perovskite BaTiO3 with K substituting for 2 Ba and 1 missing O per 8 formula units, lowest in energy of the arrangements tried, relaxed to σij = 0, Cm space group / r²SCAN+rVV10 (remark: not checked against measurements) / avg. bond distance for Ba 2.811 Å / shortest Ba–ligand distance 2.692 Å / effective coordination number (ECN) of barium 11.2 / largest barium shift from the ideal position 0.15 Å / avg. bond distance for K 2.829 Å / shortest K–ligand distance 2.755 Å